Formula & Space group & Theory & Result \\
\hline
Ag$_2$P$_7$ & C2/m & DFT (r2SCAN) & n(Ag 4d) per atom summed over filled states 9.8; occupied Ag 4d band center relative to the valence band maximum -4.38 eV; n(P 3p) per atom summed over filled states 3.5; occupied P 3p band center relative to the valence band maximum -4.44 eV \\
Cd3ZnS4 & P-43m & DFT (r2SCAN) & n(Cd 4d) per atom summed over filled states 10; occupied Cd 4d band center relative to the valence band maximum -7.58 eV; n(Zn 3d) per atom summed over filled states 10; occupied Zn 3d band center relative to the valence band maximum -5.92 eV; n(S 3p) per atom summed over filled states 5.2; occupied S 3p band center relative to the valence band maximum -2.09 eV \\